{"compound": "Pm-3m RuAl(100) on I-42m Cu2CdGeSe4(001)", "method": "r2SCAN+rVV10 with HSE06 band edges", "remark": "this method failed a lab check: a barrier's change between two metals on one substrate", "electron barrier [eV]": 0.123, "hole barrier [eV]": 0.705}